Simulation summary

- Ag23PbCdO32P7(100) surface (space group P1, #1): r2SCAN (remark: may be polar) E_surf 0.51 J m-2
- Ca2TeSe(10-14) surface (space group R-3m, #166): r2SCAN+rVV10 E_surf 0.49 J m-2
- AlMgLuO4 (space group Pnma, #62): HSE06 clamped-ion dielectric permittivity ε(∞) 3.53, lowest zone-centre optical mode frequency 77 cm-1, top of the phonon spectrum at Γ with the LO–TO correction applied 837 cm-1
- Ca3LaFe8As8 (space group P222), (001) surface: r2SCAN electron work function 1.69 eV